| formula | case | method | remark | initial-state part of the Ga 2p shift (relative to the mean line inside the GaN without the defect) [eV] | final-state (screening) part of the Ga 2p shift (relative to the mean line inside the GaN without the defect) [eV] |
|---|---|---|---|---|---|
| coherently strained Al₀.₂₅Ga₀.₇₅N on GaN(0001) | Ga atom (bonded to 3 N at 1.95 to 2.00 Å; 1.9 Å from the defect's centre; 0.9 Å into the GaN from the interface at the Ga face (0001) of GaN) at an N vacancy (charge 0; spin moment 1 μB; 1.6 Å into the GaN from the interface at the Ga face (0001) of GaN) in a stack | PBEsol ΔSCF on HSE06 geometries | atoms' shifts narrowly missed their lab check; one small model of the interface; the alloy is an ordered stand-in | 0.39 | -0.55 |